First-principles data

| Crystal | System | Functional | Remark | Result |
|---|---|---|---|---|
| Ru (0001), bare | reaction RuO4 → RuO3* + O* at a full inhibitor layer of (dimethylamino)trimethylsilane (bound by SiMe3(NMe2) → SiC5H14N* + ½ H2; 1.9 per nm²), in-plane cell area 1.57 nm² | r²SCAN+rVV10 | not checked against measurements; from a constrained structure, not a true saddle; the inhibitors move aside, over an unknown barrier | transition-state energy (relative to the separated reactants) -4.56 eV; shift of the transition-state energy by the inhibitor (inhibited less uninhibited surface, each at its best site) 0.70 eV |
| hydroxylated m-ZrO₂(-111) with 4.5 × 10¹⁴ bridging OH/cm² | reaction O-H* + Ru(tmm)(CO)3 → O-Ru(CO)3(tmm·H)* (Ru(tmm)(CO)3 = tricarbonyl(trimethylenemethane)ruthenium) at a full inhibitor layer of aniline (bound by aniline + OH* → C6H6N* + H2O; 2.3 per nm²), in-plane cell area 1.33 nm² | rev-vdW-DF2//r²SCAN+rVV10 | not checked against measurements; from a constrained structure, not a true saddle; the true top may be higher | transition-state energy (relative to the separated reactants) 1.08 eV; activation barrier (from the adsorbed state) 1.78 eV; shift of the transition-state energy by the inhibitor (inhibited less uninhibited surface, each at its best site) 0.69 eV |
| bare W(110) | reaction HfI4 → HfI3* + I* at a full inhibitor layer of acetic acid (bound by AcOH → C2H3O2* + ½ H2; 7.4 per nm²), less one molecule per cell,, 1.48 nm² cell | optB88-vdW//r²SCAN+rVV10 | not checked against measurements; the inhibitors move aside, over an unknown barrier | transition-state energy (relative to the separated reactants) 1.00 eV; activation barrier (from the adsorbed state) 1.66 eV; shift of the transition-state energy by the inhibitor (inhibited less uninhibited surface, each at its best site) 5.47 eV; reaction energy (from the separated reactants to the adsorbed products) 0.92 eV |
| amorphous MoO₃ surface bearing 4.1 OH groups per square nanometer, a model of the native oxide on Mo metal | reaction O-H* + MoO2Cl2 → O-MoO2Cl* + HCl at a full inhibitor layer of butylphosphonic acid (bound by BuPO3H2 + OH* → PC4H10O3* + H2O; 3.4 per nm²), less one molecule per cell,, in-plane cell area 1.46 nm² | HSE06-D3(BJ)//r²SCAN+rVV10 | not checked against measurements; from a constrained structure, not a true saddle; one patch of a glass that a learned potential made; the products lie above the transition state; the reference layer relaxed to a lower form | transition-state energy (relative to the separated reactants) 0.24 eV; shift of the transition-state energy by the inhibitor (inhibited less uninhibited surface, each at its best site) -0.02 eV |
| amorphous Si₃N₄ with surface densities of 4.3 NH₂ and 4.3 NH per nm² | reaction N-H* + SiH(NMe2)3 → N-SiH(NMe2)2* + HNMe2 (SiH(NMe2)3 = tris(dimethylamino)silane), in-plane cell area 1.16 nm² | optB88-vdW//r²SCAN+rVV10 | r2SCAN+rVV10 missed its lab check on barriers; its edge-sharing tetrahedra may be unusually reactive; one patch of a glass that a learned potential made; the slab has a lower form | transition-state energy (relative to the separated reactants) 0.30 eV |
| bare TiN(100) | reaction Ru(tmm)(CO)3 → Ru(tmm)(CO)2* + CO* (Ru(tmm)(CO)3 = tricarbonyl(trimethylenemethane)ruthenium) at a full inhibitor layer of ethanol (bound by EtOH → C2H5O* + ½ H2; 6.7 per nm²), less one molecule per cell,, 1.78 nm² cell | optB88-vdW//r²SCAN+rVV10 | not checked against measurements | transition-state energy (relative to the separated reactants) 1.05 eV; activation barrier (from the adsorbed state) 1.80 eV; shift of the transition-state energy by the inhibitor (inhibited less uninhibited surface, each at its best site) 1.62 eV; reaction energy (from the separated reactants to the adsorbed products) 0.87 eV |
| amorphous HfO2 with 6.7 OH per nm² | reaction O-H* + HfCp2Cl2 → O-Hf(C5H5)Cl2* + CpH (HfCp2Cl2 = dichlorobis(cyclopentadienyl)hafnium) at a full inhibitor layer of bis(dimethylamino)dimethylsilane (bound by SiMe2(NMe2)2 + H* → SiC4H12N* + C2H7N; 1.7 per nm²), 1.19 nm² cell | optB88-vdW//r²SCAN+rVV10 | not checked against measurements; from a constrained structure, not a true saddle; one patch of a glass that a learned potential made | transition-state energy (relative to the separated reactants) 1.58 eV; activation barrier (from the adsorbed state) 2.47 eV; shift of the transition-state energy by the inhibitor (inhibited less uninhibited surface, each at its best site) 2.31 eV |
| P2O5-SiO2 glass with an atomic ratio Si:P of 8:1 (model composition Si₃₂P₄O₇₄) | reaction P-O + NH3 → P-NH2 + H-O of one molecule with one P-O bond, one typical site, d(P–O) = 1.57 Å, ∠P–O–Si = 134°, attacked P coordination 4 O, leaving O coordination 1 P + 1 Si | rev-vdW-DF2 on r²SCAN+rVV10 geometries | barely checked against measurements; the glass is a bond-switching model; probably about 0.2 eV too low, to judge by coupled cluster on molecules; the highest of 2 saddles; the H passes by way of another atom; a higher saddle may lie on the way | transition-state energy (relative to the free gas and the empty glass) 1.33 eV; activation barrier (from the molecule's lowest state beside the bond) 1.71 eV |
| methylated amorphous SiO2 (a model of SiOCH), with 2.8 Si-CH3 and 1.4 OH per nm² | reaction Ru(tmm)(CO)3 → Ru(tmm)(CO)2* + CO (Ru(tmm)(CO)3 = tricarbonyl(trimethylenemethane)ruthenium) at a full inhibitor layer of 1,3-dimethylimidazol-2-ylidene (bound by IMe + H* → C5H9N2*; 0.7 per nm²), 1.45 nm² cell | ωB97M-V//r²SCAN+rVV10 | not checked against measurements; an unconfirmed saddle; one patch of a glass that a learned potential made; the slab may have a lower form | transition-state energy (relative to the separated reactants) 1.07 eV; activation barrier (from the adsorbed state) 1.66 eV; shift of the transition-state energy by the inhibitor (inhibited less uninhibited surface, each at its best site) -0.04 eV |
| a-SiOₓ (x = 1.5, Si₄₄O₆₆ model) | reaction Si-O + H2O → Si-OH + H-O of one molecule with one Si-O bond, for one representative 1.63 Å Si–O bond, attacked Si coordinated by 4 O, leaving O by 2 Si, Si–O–Si angle 156° | PBE0-D3(BJ) on r²SCAN+rVV10 geometries | barely checked against measurements; the glass is a bond-switching model; probably about 0.2 eV too low, to judge by coupled cluster on molecules | transition-state energy (relative to the free gas and the empty glass) 1.40 eV; activation barrier (from the molecule's lowest state beside the bond) 1.77 eV |
| Cu (111), bare | reaction HfCp(NMe2)3 → C11H22HfN3* + H* (by C-H scission; HfCp(NMe2)3 = (cyclopentadienyl)tris(dimethylamido)hafnium) at a full inhibitor layer of ethanethiol (bound by EtSH → C2H5S* + ½ H2; 6.1 per nm²), less one molecule per cell,, in-plane cell area 1.48 nm² | rev-vdW-DF2//r²SCAN+rVV10 | not checked against measurements; the inhibitors move aside, over an unknown barrier | transition-state energy (relative to the separated reactants) 1.11 eV; activation barrier (from the adsorbed state) 1.69 eV; shift of the transition-state energy by the inhibitor (inhibited less uninhibited surface, each at its best site) 1.45 eV |
| non-crystalline Al₂O₃ with 7.2 surface OH groups per square nanometer | reaction O-H* + MoCl5 → O-MoCl4* + HCl, in-plane cell area 1.11 nm² | rev-vdW-DF2//r²SCAN+rVV10 | r2SCAN+rVV10 missed its lab check on barriers; a higher saddle may lie on the way; one patch of a glass that a learned potential made; other bonds change too; the slab has a lower form | transition-state energy (relative to the separated reactants) -1.01 eV |
| non-crystalline Ta₂O₅ with 4.7 surface OH groups per square nanometer | reaction O-H* + Ru(tmm)(CO)3 → O-Ru(CO)3(tmm·H)* (Ru(tmm)(CO)3 = tricarbonyl(trimethylenemethane)ruthenium) at a full inhibitor layer of acetic acid (bound by AcOH + OH* → C2H3O2* + H2O; 3.9 per nm²), less one molecule per cell,, in-plane cell area 1.27 nm² | optB88-vdW//r²SCAN+rVV10 | not checked against measurements; one patch of a glass that a learned potential made; the slab has a lower form | transition-state energy (relative to the separated reactants) -0.27 eV; activation barrier (from the adsorbed state) 1.12 eV; shift of the transition-state energy by the inhibitor (inhibited less uninhibited surface, each at its best site) -0.33 eV; reaction energy (from the separated reactants to the adsorbed products) -1.03 eV |
| Co (0001), bare | reaction Hf(NMe2)4 → C8H23HfN4* + H* (by C-H scission; Hf(NMe2)4 = tetrakis(dimethylamido)hafnium) at a full inhibitor layer of butanethiol (bound by BuSH → C4H9S* + ½ H2; 6.1 per nm²), less one molecule per cell,, in-plane cell area 1.47 nm² | rev-vdW-DF2//r²SCAN+rVV10 | not checked against measurements; a surface atom is drawn up, over an unknown barrier; from a constrained structure, not a true saddle | transition-state energy (relative to the separated reactants) 3.23 eV; activation barrier (from the adsorbed state) 3.71 eV |
| amorphous Si₂₈B₆P₄O₇₅ (BPSG, 3 B : 2 P : 14 Si) | reaction Si-O + HF → Si-F + H-O of one molecule with one Si-O bond, for one representative 1.62 Å Si–O bond, attacked Si coordinated by 4 O, leaving O by 2 Si, Si–O–Si angle 143° | r²SCAN on r²SCAN+rVV10 geometries | barely checked against measurements; the glass is a bond-switching model; probably about 0.2 eV too low, to judge by coupled cluster on molecules; the highest of 2 saddles | transition-state energy (relative to the free gas and the empty glass) 1.09 eV; activation barrier (from the molecule's lowest state beside the bond) 1.25 eV |
| amorphous SiCN:H dielectric whose H atomic fraction is 21% (represented by Si₄₆N₃₂C₂₆H₂₈) | reaction Si-C + HF → Si-F + H-C of one molecule with one Si-C bond, single site chosen for a low-energy product: bond length 1.91 Å, Si under attack with 2 N and 2 C neighbors, departing C with 1 H and 3 Si neighbors and angles to the bond of 84°, 114° and 122° | PBE0-D3(BJ) on r²SCAN+rVV10 geometries | barely checked against measurements; the glass is a bond-switching model; this glass's gap and easiest reactions may be those of defects; probably about 0.2 eV too low, to judge by coupled cluster on molecules | transition-state energy (relative to the free gas and the empty glass) 0.82 eV; activation barrier (from the molecule's lowest state beside the bond) 1.40 eV |
| Cu2O(100) with 5.6 bridging OH per nm² (a model of copper's native oxide) | reaction [C4H9O3P]H* + Hf(NMe2)4 → [C4H9O3P]Hf(NMe2)3* + HNMe2 (Hf(NMe2)4 = tetrakis(dimethylamido)hafnium) at a full inhibitor layer of butylphosphonic acid (bound by BuPO3H2 + OH* → PC4H10O3* + H2O; 5.6 per nm²), 1.43 nm² cell | rev-vdW-DF2//r²SCAN+rVV10 | not checked against measurements; from a constrained structure, not a true saddle | transition-state energy (relative to the separated reactants) 5.21 eV; activation barrier (from the adsorbed state) 5.70 eV |
| amorphous phase of Nb₂O₅ | reaction Nb-O + H2O → Nb-OH + H-O of one molecule with one Nb-O bond, lowest located in a site search for this bond type | r²SCAN on r²SCAN+rVV10 geometries | barely checked against measurements; a learned potential made the glass; probably about 0.2 eV too low, to judge by coupled cluster on molecules; the search is unsure in glasses with a metal; the molecule may have easier ways to react; the attacked bond doesn't fully break | transition-state energy (relative to the free gas and the empty glass) -0.14 eV |
| bare Mo(110) | reaction Ru(tmm)(CO)3 → C7H5O3Ru* + H* (by C-H scission; Ru(tmm)(CO)3 = tricarbonyl(trimethylenemethane)ruthenium) at a full inhibitor layer of butylphosphonic acid (bound by BuPO3H2 → PC4H10O3* + ½ H2; 5.9 per nm²), less one molecule per cell,, 1.54 nm² cell | rev-vdW-DF2//r²SCAN+rVV10 | not checked against measurements; from a constrained structure, not a true saddle; the inhibitors move aside, over an unknown barrier; the reference layer relaxed to a lower form | transition-state energy (relative to the separated reactants) 5.67 eV; activation barrier (from the adsorbed state) 6.00 eV; shift of the transition-state energy by the inhibitor (inhibited less uninhibited surface, each at its best site) 10.27 eV |
| SiN:H (amorphous, H content 20 at.%, model Si₄₄N₆₂H₂₆) | reaction Si-H + CH3OH → Si-OCH3 + H2 of one molecule with one Si-H bond, for one representative 1.47 Å bond, attacked Si with Si–H 1.47 Å and Si–N 1.69, 1.70 and 1.71 Å, leaving H bonded to 1 Si | r²SCAN on r²SCAN+rVV10 geometries | barely checked against measurements; the glass is a bond-switching model; probably about 0.2 eV too low, to judge by coupled cluster on molecules | transition-state energy (relative to the free gas and the empty glass) 2.23 eV; activation barrier (from the molecule's lowest state beside the bond) 2.77 eV |